1. PbGeSiN4 [Imma], on the lattice of SnGeSiN4: r2SCAN mean distance to the nearest neighbour 1.862 Å, mean distance from the Pb site to its 6 nearest neighbours 2.171 Å
2. AsCdSeTl [R3m]: LDA shear modulus (Hill average) 17.90 GPa, Young's modulus (Hill average) 48.32 GPa, elastic constant C11 84.13 GPa, elastic constant C12 43.39 GPa, elastic constant C13 35.35 GPa, elastic constant C33 87.06 GPa
3. MgZn3Se2Te2 [P3m1]: LDA volume 25.3 Å³ per atom
4. chalcopyrite GeSb<sub>2</sub>Zn [I-42d], +1.5% biaxial strain in the (001) plane: LDA theoretical band gap 0.00 eV
5. Fe<sub>9</sub>Si<sub>2</sub>Sn [Immm]: MVS net moment 1.78 μB per atom
6. CoRh3O8 [R-3m]: rVV10 (remark: doubtful: the cell and its end members may not have kept one structure) energy of mixing from CoO2 and RhO2 in the R-3m structure 13.21 meV/atom
7. tetragonal CHN [I4mm], at 1.5 GPa: r²SCAN+D3(BJ) lowest optical phonon at the zone centre (negative if imaginary) 256.0 cm⁻¹
8. GaSiTi [Cmcm], -1.2% biaxial strain in the (001) plane: LDA volume 14.1 Å³ per atom